Computed values

Within r²SCAN, Ta<sub>3</sub>Fe in P4/mmm, No. 123 is found to have a hyperbolic window width of 0.00 eV and a mean imaginary dielectric constant ε₂ due to interband transitions at wavelengths of 800 to 2500 nm of 49.

RbSb(SO<sub>4</sub>)F<sub>2</sub> in Pna2<sub>1</sub>, No. 33 was studied in HSE06, where its calculated bandgap equals 6.24 eV.

La<sub>3</sub>Pt<sub>4</sub>Al<sub>4</sub> in Immm, No. 71 was studied in r²SCAN, where its average volume of lanthanum atoms by Bader partitioning equals 20.5 Å^3, its average volume of platinum atoms by Bader partitioning equals 32.2 Å^3 and its average volume of aluminum atoms by Bader partitioning equals 8.8 Å^3.

V<sub>3</sub>OF<sub>7</sub> in C222<sub>1</sub>, No. 20 was studied in r2SCAN+U, where its elastic stiffness constant C<sub>11</sub> equals 237 GPa, its elastic stiffness constant C<sub>12</sub> equals 32.9 GPa, its elastic stiffness constant C<sub>13</sub> equals 43.8 GPa, its elastic stiffness constant C<sub>22</sub> equals 109 GPa, its elastic stiffness constant C<sub>23</sub> equals 80.3 GPa and its elastic stiffness constant C<sub>33</sub> equals 206 GPa.

Rb<sub>2</sub>VS<sub>3</sub> in Cmcm, No. 63 was studied in r2SCAN+rVV10, where its calculated E<sub>g</sub>^dir equals 1.00 eV.

Sc<sub>8</sub>GeP<sub>3</sub>Se<sub>4</sub> in R-3m, No. 166 was studied in r²SCAN, where its average volume of scandium atoms by Bader partitioning equals 11.1 Å^3, its average volume of germanium atoms by Bader partitioning equals 29.2 Å^3, its average volume of phosphorus atoms by Bader partitioning equals 27.8 Å^3 and its average volume of selenium atoms by Bader partitioning equals 29.3 Å^3.

RbAuI<sub>2</sub> in R-3m, No. 166 was studied in r²SCAN, where its r2SCAN band gap without spin-orbit coupling equals 3.49 eV.

SrPt<sub>3</sub>Ge in I4mm, No. 107 was studied in r²SCAN, where its Drude plasma energy ħΩ_p equals 2.83 eV, its √⟨v_F²⟩ equals 4.69 ×10⁵ m/s, its product of electrical resistivity ρ and carrier mean free path λ equals 33.2 ×10⁻¹⁶ Ω m², its smallest intraband plasma frequency equals 2.81 eV, its largest intraband plasma frequency equals 2.84 eV and its best-axis ρλ equals 30.2 ×10⁻¹⁶ Ω m².

Within r²SCAN, NaBaScSi<sub>2</sub>O<sub>7</sub> in P2<sub>1</sub>/m, No. 11 is found to have an electron mass 5° off the ab-plane normal of 0.53 m0, an electron effective mass along the b axis of 0.61 m0 and an effective electron mass at 5° to the a direction of 0.62 m0.

Y6Ru5In in Cmmm was studied in r²SCAN, where its λ<sub>dip</sub> (reflectance) equals 480 nm and its reflectivity at the dip wavelength equals 37 %.

Ac<sub>2</sub>Ga<sub>2</sub>S in R-3m, No. 166 was studied in r2SCAN+rVV10, where its main component V<sub>zz</sub> of the EFG tensor at S equals -1.00 ×10²¹ V/m², its EFG asymmetry parameter η at the S site equals 0.00, its absolute value of eQV_zz/h at the sulfur nucleus equals 1.68 MHz and its highest zero-field quadrupole resonance frequency of the S nuclei equals 0.841 MHz.

Within r²SCAN, Mn<sub>2</sub>FeNi<sub>9</sub> in P4/mmm, No. 123 is found to have a ΔH<sub>f</sub> of -0.19 eV per atom.